Simulation summary

At the AM05 level, CsCl-type cobalt aluminide shows a density of states within about 0.2 eV of the Fermi level of 0.490 states/eV per atom and a mean Fermi velocity of 3.125 10⁵ m/s.